Simulation summary

We ran PW91 on a (0001) slab of 4H-copper [P63/mmc] (4.1 Å thin film) and found that its density of electronic states g(E) within roughly 0.2 eV on either side of the Fermi level is 0.346 states/eV per atom.

We ran PBEsol on a (10-10) slab of NiAl (nickel monoaluminide) [R-3m] (6.2 Å thin film) and found that its density of electronic states g(E) within roughly 0.2 eV on either side of the Fermi level is 0.607 states/eV per atom.

We ran LDA on InBP2 [R3m] and found that its density of electronic states g(E) within roughly 0.2 eV on either side of the Fermi level is 0.073 states/eV per atom.

When a (110) slab of Cu1 In4 [Ccce] (8.2 Å thin film) is calculated with r2SCAN, the density of electronic states g(E) within roughly 0.2 eV on either side of the Fermi level is 0.438 states/eV per atom.

We ran PBE on the (010) surface of NbW [Cmmm] (6.8 Å film) (remark: doubtful) and found that its density of electronic states g(E) within roughly 0.2 eV on either side of the Fermi level is 0.950 states/eV per atom.

We ran revPBE on a (0001) slab of Lu (lutetium) [P63/mmc] (10.9 Å thin film) and found that its density of electronic states g(E) within roughly 0.2 eV on either side of the Fermi level is 2.324 states/eV per atom.

We ran PBEsol on a (11-20) slab of BaSi2 (barium disilicide) [P6/mmm] (6.1 Å thin film) and found that its density of electronic states g(E) within roughly 0.2 eV on either side of the Fermi level is 0.476 states/eV per atom.

When C2 Nb1 Si1 [P63mc] is calculated with PBEsol, the density of electronic states g(E) within roughly 0.2 eV on either side of the Fermi level is 0.416 states/eV per atom.